First-principles data

[r2SCAN meta-GGA] tetragonal strontium titanate(100) slab (I4/mcm), d_slab = 8.2 Å: E_surf = 1.24 J/m^2
[r2SCAN+SOC] Zr3Te2S(10-10) slab (R32), d_slab = 9.2 Å (remark: doubtful: it includes the strain energy of another functional's geometry): E_surf = 1.11 J/m^2